compound & space group & theory & colour CIELAB (L*) & colour CIELAB (a*) & colour CIELAB (b*) & colour CIELAB (C*) \\
\hline
Pt$_4$CaSi$_2$ & P4$_2$/mnm, tetragonal & r²SCAN & 80 & -3 & 5 & 6 \\